Calculations on Cu6Ag4ZnCd (Amm2) with r2SCAN meta-GGA (remark: doubtful: the cell and its end members may not have kept one structure) yield a mixing enthalpy with respect to Cmmm Cu3Ag2Zn and Cmmm Cu3Ag2Cd of 6.639 meV per atom.